Computed values

Task: estimate the AM05 result for FeSn8 [P-62m].
Answer: formation energy per atom 0.0 eV per atom

Task: estimate the PBEsol result for Co$_2$MnGe [Fm$\bar{3}$m] (biaxially strained by +2% in the (111) plane).
Answer: net magnetic moment μ 1.3 μ_B/atom
In experiments on unstrained Co2MnGe (L21, Fm-3m), the saturation moment per atom is 1.28 μB (spontaneous magnetisation at 4.2 or 5 K).

Q: What does LDA give for Re3Ir [Pm-3m] (-2% biaxial strain in the (001) plane)?
A: The calculated E$_{gap}$ is 0.0 eV.

Q: What does BEEF-vdW give for Al$_2$MgSe$_4$ [Ima2] (ordered, space group C2)?
A: The hole effective mass m$_h$* harmonically averaged over directions is 0.866 m₀, the highest zone-center phonon frequency of the computed cell is 397.7 cm-1 and the relative energy vs. P$\bar{4}$2m ordering is 28.61 meV per atom.

Task: estimate the r2SCAN result for Mn3Ga2Si [Cmmm] (on the lattice of Mn3Al2Si).
Answer: net magnetic moment μ 1.3 μ_B/atom

Q: What does MACE-MPA-0 (machine-learned potential) give for Ir$_2$Mo$_5$VZr$_4$ [Amm2] (under +1.2% shear between [100] and [001])?
A: The strain energy per atom is 0.454 meV per atom and the σ$_{shear}$ is 0.688 GPa.

Q: What does PBEsol give for ordered Ta$_{0.75}$Nb$_{0.25}$FeCoGa [P$\bar{4}$3m] (biaxially strained by +1.5% in the (111) plane)?
A: The volume per atom is 13 Å^3/atom.

Q: What does PBEsol+D3(BJ) give for CaAg2 [P6/mmm] (remark: doubtful: it relaxed to a cell whose proportions differ from the given one's by over 8%; without LO-TO splitting)?
A: The maximum zone-center phonon frequency (no LO-TO splitting) is 176 cm-1.

Task: estimate the PET-MAD-S 1.6 (machine-learned potential) result for BeSe$_2$ [Pa$\bar{3}$] (under 2 GPa pressure).
Answer: enthalpy relative to the Pnnm phase -28.19 meV per atom

Task: estimate the HSE06 result for Ga2Al2AsSb3 [Fmm2] (Aem2 order).
Answer: volume per atom 27 Å^3/atom

Task: estimate the PBE0@PBE result for WMoSSe3 [Pm] (+1.6% uniaxial strain along [010], other dimensions held).
Answer: calculated E$_{gap}$ 2.0 eV

Q: What does rVV10 give for Pt$_3$SnTiSe$_{10}$ [P3m1]?
A: The volume per atom is 23 Å^3/atom.

Task: estimate the r²SCAN+D4 result for Zn$_3$Hg$_2$MgS$_6$ [Pmm2] (under 2 GPa pressure).
Answer: volume per atom 21 Å^3/atom

Q: What does HSE06 give for RhRb$_3$H$_6$ [Fm$\bar{3}$m]?
A: The formation energy per atom is -0.4 eV per atom.

Q: What does PBEsol+DMFT give for Pd$_2$SrB$_2$ [Fddd]?
A: The max. long-lived d moment (PM state) is 0.023 μ_B, the maximum instantaneous local moment of a d shell is 0.862 μ_B and the QP mass enhancement is 1.011.

Q: What does DD-PBE0 give for CuH$_2$OCl [Pmma]?
A: The calculated E$_{gap}$ is 3.3 eV.

Q: What does r2SCAN give for Al$_5$CoTaTi$_3$ [P4mm]?
A: The electronic density of states near the Fermi level (within about 0.2 eV) is 0.663 states/eV per atom.

Q: What does rVV10 give for NiOF$_3$ [C2/m]?
A: The net magnetic moment μ is 0.4 μ_B/atom.

Task: estimate the PBEsol result for MnCd$_3$Te$_4$ [R3m] (AFM, alternating (10$\bar{1}$0) planes).
Answer: net magnetic moment μ 0.0 μ_B/atom

Task: estimate the PBEsol+DMFT result for CoRu$_3$NbHf$_3$ [Amm2].
Answer: max. long-lived d moment (PM state) 0.839 μ_B, maximum instantaneous local moment of a d shell 1.731 μ_B and QP mass enhancement 1.784

Q: What does SG4 give for InNiZrLi [P$\bar{4}$3m]?
A: The volume per atom is 16 Å^3/atom.

Q: What does HSE06 give for Ti$_2$NiFeO$_6$ [R3]?
A: The net magnetic moment μ is 0.6 μ_B/atom.

Task: estimate the HSEsol result for Zn$_2$Ag$_3$Cu$_3$Ba$_8$ [P1].
Answer: electronic density of states near the Fermi level (within about 0.4 eV) 0.636 states/eV per atom

Q: What does PBEsol give for Sn$_4$Cu$_2$Ag [R$\bar{3}$m]?
A: The electronic density of states near the Fermi level (within about 0.2 eV) is 0.397 states/eV per atom.

Task: estimate the PBEsol result for SnGe3S2TeSe [Cm] (at 1 GPa).
Answer: volume per atom 22 Å^3/atom

Task: estimate the r2SCAN result for MoN [P6$_3$/mmc] (+1.6% strain applied along the [1$\bar{1}$00] axis).
Answer: average lateral strain -0.368 %

Task: estimate the r2SCAN result for USSe [Pnma] (+1.5% uniaxial strain along [100], other dimensions held).
Answer: electronic density of states near the Fermi level (within about 0.4 eV) 0.491 states/eV per atom, DOS spin polarization near E$_F$ 95.08 % and highest spin magnetic moment among all atomic sites 1.933 μ_B

Q: What does PET-OMat-S (machine-learned potential) give for BaIn [Pm-3m]?
A: The volume per atom is 39 Å^3/atom.

Task: estimate the PBEsol result for GeSiC [Ima2] (at 6 GPa).
Answer: volume per atom 13 Å^3/atom

Task: estimate the HSE06 result for CuLiMgSiSTe$_3$ [P1].
Answer: photon energy at which the absorption coefficient reaches 10 μm⁻¹ 2.961 eV, reflectance R at λ = 589 nm 21.65 %, refractive index at a wavelength of 589 nm 2.740, extinction coefficient k at 589 nm 0.005, refractive index at a wavelength of 193 nm 2.261 and extinction coefficient k at 193 nm 1.930

Q: What does SevenNet-l3i5 (machine-learned potential) give for Ag$_3$Co$_3$W$_2$ [Amm2] (under 2.5 GPa pressure)?
A: The volume per atom is 15 Å^3/atom.

Task: estimate the HSE06 result for Sr$_3$AsClBr$_2$ [P4/mmm] (biaxially strained by -1% in the (001) plane).
Answer: calculated E$_{gap}$ 2.3 eV